PdNi₂(101) [I4/mmm, tetragonal], 5.2-Å-thick slab
functional: LDA
remark: doubtful: it includes the strain energy of another functional's geometry
surface energy: 2.75 J/m2

CoNiSi4 [R-3m], (11-20) surface, 5.7 Å film
functional: SevenNet-0 (machine-learned potential)
surface energy: 0.99 J/m2

lautite (CuAsS) [Pnma], (010) surface, 7.5 Å film
functional: optB86b-vdW
remark: doubtful: it includes the strain energy of another functional's geometry
surface energy: 0.59 J/m2

monoclinic Ga₂Se₃(010), 17.5-Å-thick slab
functional: optB86b-vdW
remark: doubtful: it includes the strain energy of another functional's geometry
surface energy: 0.52 J/m2

ordered AlP₀.₅Sb₀.₅(112̄0) [P3m1, trigonal], 8.2-Å-thick slab
functional: r2SCAN+D3(BJ)
remark: doubtful: it includes the strain energy of another functional's geometry
surface energy: 0.70 J/m2

wurtzite MgTe(101̄0) [P6₃mc, hexagonal], 8.0-Å-thick slab
functional: LDA
remark: doubtful: it includes the strain energy of another functional's geometry
surface energy: 0.41 J/m2

Al3AsSb2 [P3m1], (11-20) surface, 4.2 Å film
functional: GGA-PBEsol
surface energy: 0.54 J/m2

TaW₂Ge₂Si₄(010) [Cm, monoclinic], 6.9-Å-thick slab
functional: r²SCAN
remark: doubtful: it includes the strain energy of another functional's geometry
surface energy: 2.14 J/m2

CaMn₂Ge₂(100) [I4/mmm, tetragonal], 5.9-Å-thick slab
functional: GGA-PBEsol
surface energy: 1.63 J/m2

WSnS₂Te₂(110) [Imm2, orthorhombic], 10.7-Å-thick slab
functional: revPBE
remark: doubtful: it includes the strain energy of another functional's geometry
surface energy: 0.11 J/m2

Rb₂NiTe₂(010) [Immm, orthorhombic], 12.3-Å-thick slab
functional: rev-vdW-DF2
remark: doubtful: it includes the strain energy of another functional's geometry
surface energy: 0.46 J/m2

PtCu₂(100) [I4/mmm, tetragonal], 6.9-Å-thick slab
functional: rev-vdW-DF2
remark: doubtful: it includes the strain energy of another functional's geometry
surface energy: 2.08 J/m2

tetragonal Fe2B [I4/mcm], (101) surface, 6.4 Å film
functional: r2SCAN+rVV10
remark: doubtful: it includes the strain energy of another functional's geometry
surface energy: 2.91 J/m2

Ta2NbCN2 [Amm2], (010) surface, 13.8 Å film
functional: GGA-PBE
surface energy: 3.13 J/m2

ordered SrZr₀.₅Ti₀.₅O₃(100) [I4/m, tetragonal], 5.6-Å-thick slab
functional: SevenNet-l3i5 (machine-learned potential)
surface energy: 0.80 J/m2

ZrSiC₂(112̄0) [P3m1, trigonal], 5.0-Å-thick slab
functional: PET-OMAD-S (machine-learned potential)
surface energy: 1.66 J/m2